Computed values

Compound & Symmetry & Method & net spin moment [Bohr magnetons per atom] \\
\hline
HgO$_6$SrTi$_2$ & Pmc2$_1$, no. 26 & r²SCAN & 0.00 \\
BaSe$_3$ & P$\bar{4}$2$_1$m, no. 113 & r²SCAN+rVV10 & 0.00 \\